First-principles data

When GaN (space group P63mc) doped with 1.2×10²¹ cm⁻³ Y (2.78% of the Ga sublattice) (periodic dopants in the neutral charge state, lattice vectors of the r2SCAN-relaxed undoped host, spin-orbit effects omitted) is calculated with LAK on r²SCAN geometries (remark: the same calculation in HSE06 missed its lab check), the calculated change in the band gap on doping (between the host-like band edges) is 0.089 eV.
We ran DFT-HSE06 on the H_i–Hf_Y complex in C-type yttrium(III) oxide (ground-state structure at each charge state q) (remark: the pair may not be bound; its two charges lie on unlike sites or axes; not checked against measurements) and found that its transition level above the valence band top at a hydrostatic volume change of -1.5% (+2/0) is 3.153 eV, its transition level above the valence band top at a hydrostatic volume change of +1.5% (+2/0) is 3.179 eV, its transition level above the valence band top at -2% biaxial strain in the (001) plane in the most favourable orientation (+2/0) is 3.143 eV, its transition level above the valence band top at +2% biaxial strain in the (001) plane in the most favourable orientation (+2/0) is 3.142 eV, its transition level above the valence band top at -1% strain under uniaxial stress along [110] in the most favourable orientation (+2/0) is 3.159 eV and its transition level above the valence band top at +1% strain under uniaxial stress along [110] in the most favourable orientation (+2/0) is 3.161 eV.
We ran r²SCAN on HSE06 geometries on the B_Si–Al_Si complex in beta-trisilicon tetranitride (charge -1, spin 1/2, about Cs symmetry, nucleus: Si with 4 N at 1.73 to 1.76 Å, 3.22 Å from the atom with the most spin, mean of 2 alike) (remark: the isotropic part lacks core polarization) and found that its isotropic ²⁹Si hyperfine coupling a is 4.28 MHz and its axial ²⁹Si hyperfine coupling b (A∥ = a + 2b) is -0.60 MHz.
When an O atom (bonded to 2 Ga and 1 Zn; 3.57 Å from the defect) at interstitial H (charge -1; as H on metal; nearest metals Zn at 1.6 Å, Ga at 2.9 Å, Zn at 3.0 Å, Zn at 3.2 Å and Ga at 3.4 Å) in amorphous Ga-Zn oxide (Ga:Zn = 1:2) is calculated with DFT-r2SCAN (remark: not checked against measurements; a learned potential made the glass; usually not the lowest form at this charge; without the cell's charged background, about 0.2 eV higher per unit of positive charge; with the core hole its sign may differ), the initial-state O 1s binding-energy shift (relative to its element's mean in the defect-free film) is 0.70 eV and the initial-state O 1s binding-energy shift (relative to the same atom without the defect) is -0.02 eV.
We ran DFT-r2SCAN on a Ga atom (neighbours O at 1.81, 1.89, 1.89, 1.92 and 2.35 Å; nearest metal Zn at 2.76 Å) in amorphous In-Ga-Zn oxide (In:Ga:Zn = 1:3:2) (defect-free, quenched sample 6) (remark: not checked against measurements; a learned potential made the glass) and found that its initial-state Ga 1s binding-energy shift (relative to its element's mean in the defect-free film) is -0.30 eV.
When an In atom (bonded to 3 C, and to 3 Cu of the surface) of intact adsorbed (3-dimethylaminopropyl)dimethylindium on bare Cu(111) (coverage 1.14 per nm²) is calculated with PBEsol ΔSCF on r²SCAN+rVV10 geometries (remark: its lab check passed, but had no case like this; partly dissociated, with a bond stretched by over 18%; its calibration, in a metal, may not carry over; at best metastable, as a reacted form is lower), the core-level In 3d5/2 binding energy (from the Fermi level, calibrated to one measured line) is 443.10 eV.
We ran r²SCAN+rVV10//rev-vdW-DF2 on the reaction Cu(cyclo[CCHCHCHCH])* → Cu* + cyclo[CCHCHCHCH]* on Al/Cu-terminated η2-CuAl(001) (axes b < c < a) (remark: the same calculation in rev-vdW-DF2 missed its lab check) and found that its activation barrier from the adsorbed reactant is 0.87 eV.
We ran DFT-r2SCAN on a Zn atom (bonded to 5 O; 3.89 Å from the defect) at an O vacancy holding one H (charge +1; as H on metal; the missing O was bonded to 4 Zn; nearest metals Zn at 1.9 Å, Zn at 2.0 Å, Zn at 2.2 Å, Zn at 2.3 Å and Zn at 2.7 Å) in amorphous In-Zn oxide (In:Zn = 1:5) (remark: not checked against measurements; a learned potential made the glass; without the cell's charged background, about 0.2 eV higher per unit of positive charge; with the core hole its sign may differ) and found that its initial-state Zn 1s binding-energy shift (relative to its element's mean in the defect-free film) is -0.51 eV and its initial-state Zn 1s binding-energy shift (relative to the same atom without the defect) is 0.07 eV.
When the H_i–La_Hf complex in ferroelectric orthorhombic hafnium dioxide (charge -1, spin 1/2, about C1 symmetry, nucleus: Hf with 7 O at 2.00 to 2.29 Å and 1 H at 2.21 Å, 2.21 Å from the atom with the most spin) is calculated with DFT-HSE06 (remark: this charge is never the stable one; the electron may be partly the host's own), the net spin on the atom (in its Voronoi cell) is 0.045 electrons, the net p spin on the atom (in its PAW sphere) is 0.003 electrons and the net d spin on the atom (in its PAW sphere) is 0.046 electrons.
We ran DFT-r2SCAN on an ordered alloy with Cr on 1 of 8 Ti sites in TiN (space group Fm-3m) (neutral Ti7CrN8 cell of symmetry Fm-3m, in tension along [100], other stresses relaxed) (remark: the structure may change to another form before the highest stress; the magnetic moment jumps along the path) and found that its distance between the Cr-N neighbours that the load stretches most (at 7.5% tensile strain) is 2.300 Å, its distance between the Cr-N neighbours that the load stretches most (at 10% tensile strain) is 2.454 Å, its distance between the Cr-N neighbours that the load stretches most (at 12.5% tensile strain) is 2.541 Å, its distance between the Cr-N neighbours that the load stretches most (at 15% tensile strain) is 2.621 Å, its distance between the Cr-N neighbours that the load stretches most (at 17.5% tensile strain) is 2.690 Å and its distance between the Cr-N neighbours that the load stretches most (at 20% tensile strain) is 2.762 Å.
We ran DFT-r2SCAN on H diffusion along the (21-31) twin boundary in hcp Ru (remark: this method missed its lab check) and found that its activation energy including any defect formation (along [-12-1-3]) is 0.20 eV, its activation energy including any defect formation (in the plane, perpendicular to [-12-1-3]) is 0.69 eV, its activation energy in the easiest direction minus the bulk's is -0.32 eV and its activation energy in the easiest direction minus the bulk's, plus the segregation energy is -0.74 eV.
When a near-interface O dangling bond bonded to two Hf for a-HfO2 on 1L-MoS2 (a-HfO2 side of interface 2, d = 1.2 Å) is calculated with HSE06+D3(BJ) (remark: one site in one model; a metastable level; this method missed its lab check), the transition level above valence band of monolayer MoS2 (0/-1) is 0.25 eV.
When the Na_Os defect in OsAl (space group Pm-3m, no. 221) (rich limits from the elemental reference phases or the onset of spontaneous vacancy formation, neglecting secondary compound phases) is calculated with optB86b-vdW on r²SCAN geometries (remark: not checked against measurements), the solution energy (Os-rich, Na from bulk Na) is 2.18 eV and the solution energy (Al-rich, Na from bulk Na) is 1.45 eV.
We ran DFT-HSE06 on a Ga atom (bonded to 1 O at 1.89 Å and 3 N at 1.93 to 1.95 Å; bonded to the added O; 0.9 Å into the GaN from the interface at the Ga face (0001) of GaN) at a Ga dangling bond (backed by three N) with added OH (charge 0; 0.2 Å into the amorphous Al2SiO5 from the interface at the Ga face (0001) of GaN) in a stack of Al2SiO5 film on the GaN(0001) substrate (remark: one small model of the interface) and found that its intrinsic-atomic-orbital (IAO) charge of Ga (ground state) is 0.95 e.
We ran one-shot HSE06 on r²SCAN+rVV10 orbitals and geometries on a slab model of the tetragonal ZrO2 (101) surface (P42/nmc, free-standing, 6 cation layers) (indexed on a 3.6 × 3.6 × 5.2 Å cell, clean, co-doped with 1 Ta for Zr and 1 N for O per 45 Å² cell in the second cation layer) (remark: the same calculation in r2SCAN+rVV10 missed its lab check) and found that its segregation energy from the film's middle (negative if favorable) is -0.316 eV per Ta.
When the reaction Ni(CH2CHCH2)(Cp)* → Ni(CH2CHCH2)* + (Cp)* on Ni-terminated δ-Ni2Si(100) (axes b < a < c) precovered with 7.6 H per nm² (1.05 nm² cell) is calculated with optB88-vdW//rev-vdW-DF2 (remark: the same calculation in rev-vdW-DF2 missed its lab check on clean surfaces' barriers; the layer rearranges into a higher form than its reference, and a lower one may exist), the energy of the transition state relative to the gas-phase reactant is -1.75 eV.
When the H_i–S_O complex in quartz (silicon dioxide) (space group P3_221, no. 154) (charge 0, spin 1/2, about C1 symmetry, nucleus: O with 2 Si at 1.61 Å, 2.57 Å from the atom with the most spin) is calculated with PBEsol on HSE06 geometries (remark: this charge is never the stable one), the isotropic ¹⁷O hyperfine coupling a is -7.99 MHz, the axial ¹⁷O hyperfine coupling b (A∥ = a + 2b) is -3.42 MHz, the quadrupole coupling eQVzz/h of ¹⁷O is -5.29 MHz and the net spin on the atom (in its Voronoi cell) is 0.021 electrons.
When P_Si at the (111) twin boundary of MnP-type NiSi (Γ = 1/1.14 atoms/nm²) is calculated with DFT-PBEsol (remark: not checked against measurements; the cut leaves faces that lie above the crystal's plain ones), the Rice-Wang change in the work of separation per solute atom (negative if embrittling) (solute at its most stable site on either fracture surface) is -0.34 eV.
We ran HSE06 on r²SCAN geometries on GaAlAs2 (P-4m2) with Si on 6.25% of the Al sites (6.8×10²⁰ cm⁻³) (ordered alloy, periodic array of neutral dopants, at the undoped r2SCAN lattice, no spin-orbit coupling) (remark: not checked against measurements) and found that its energy of the conduction valley at Γ relative to the band edge (undoped host) is 0.051 eV, its change on doping in the energy of the conduction valley at Γ relative to the band edge is -0.042 eV, its energy of the conduction valley at 0.94 of the way from Γ to M relative to the band edge (undoped host) is 0.254 eV and its change on doping in the energy of the conduction valley at 0.94 of the way from Γ to M relative to the band edge is 0.012 eV.
We ran PW6B95-D3(BJ)//ωB97X-D3(BJ) on the gas-phase ligand exchange Cu(dmap)2 + SiH2Cl2 → CuH(dmap) + SiHCl2OCH(CH2N(CH3)2)(CH3) (dmap: 1-dimethylamino-2-propoxide) (remark: not checked against measurements) and found that its transition-state enthalpy at 298 K (relative to the separated reactants, doublet path, step 1 of 2) is -50.7 kJ/mol.
When the F_i–Sc_Si complex in 4H-carborundum (4H polytype, charge -1, spin 1/2, on the quasi-cubic site of Si, about C1 symmetry, nucleus: Sc with 1 F at 2.11 Å and 4 C at 2.11 to 2.26 Å, part of the defect, 2.26 Å from the atom with the most spin) is calculated with PBEsol on HSE06 geometries (remark: transition-metal guests' couplings missed their lab check; this charge is never the stable one), the isotropic ⁴⁵Sc hyperfine coupling a is 2.36 MHz and the axial ⁴⁵Sc hyperfine coupling b (A∥ = a + 2b) is 26.1 MHz.
We ran LAK on r²SCAN geometries on an O atom (bonded to 1 In and 2 Ga; 3.27 Å from the defect) at an O vacancy holding one H (charge +1; as H on metal; the missing O was bonded to 3 Ga; nearest metals Ga at 1.7 Å, Ga at 2.0 Å, Ga at 2.3 Å, Ga at 3.3 Å and In at 3.5 Å) in amorphous indium gallium oxide with an atomic In:Ga ratio of 1:1 (remark: such values missed their lab check; a learned potential made the glass) and found that its quadrupole coupling C_Q of ¹⁷O is 5.24 MHz.
When an ordered alloy with As substituting for 1 of 16 W atoms in wolfram (space group Im-3m, no. 229) (charge-neutral W15As cell with Pm-3m symmetry, uniaxial tensile loading along [100], all other stress components relaxed to zero) is calculated with DFT-r2SCAN, the true tensile stress (at 1% tensile strain) is 3.46 GPa, the true tensile stress (at 2.5% tensile strain) is 8.17 GPa, the true tensile stress (at 5% tensile strain) is 14.7 GPa, the true tensile stress (at 7.5% tensile strain) is 19.6 GPa, the true tensile stress (at 10% tensile strain) is 23.1 GPa and the true tensile stress (at 12.5% tensile strain) is 25.1 GPa.
We ran PBEsol ΔSCF on r²SCAN+rVV10 geometries on a surface O atom (bonded to H and In, and to Si of the adsorbate; 0.8 Å above the adsorbate-free surface's top heavy atom) beside the adsorbed product of the step O-H* + Si2Cl6 → O-Si(SiCl3)Cl2* + HCl (SiCl3 = trichlorosilyl) on hydroxylated bixbyite In2O3(111), with 3.4 bridging OH per nm² (coverage 0.56 per nm²) (remark: its lab check passed, but had no case like this; the product may have lower forms) and found that its core-level O 1s binding energy (from the vacuum level of the adsorbate-free surface, calibrated to one measured line) is 536.43 eV and its core-level O 1s binding-energy shift (relative to the substrate's own line) is 2.37 eV.